Calculated properties

[r2SCAN] high-temperature clinoenstatite (magnesium metasilicate), 600 K: lattice thermal conductivity (a) = 3.7 W/(m K), lattice thermal conductivity (b) = 3.3 W/(m K), lattice thermal conductivity (c) = 6.3 W/(m K)
[r²SCAN+rVV10] ordered Sr₀.₂Ca₀.₈Te in I4/mmm, No. 139: mean phonon frequency (Sr) = 121 cm-1, mean phonon frequency (Ca) = 153 cm-1, mean phonon frequency (Te) = 92 cm-1